Compound & System & Functional & Remark & Change in the vacuum energy level from the adsorbate-free to the adsorbate-covered surface [eV] \\
\hline
pristine ($\bar{1}$11) facet of m-HfO$_{2}$ & intact adsorbed H2O2, coverage = 0.76/nm2 & r2SCAN on r2SCAN+rVV10 geometries & at best metastable, as a reacted form is lower & 0.27 \\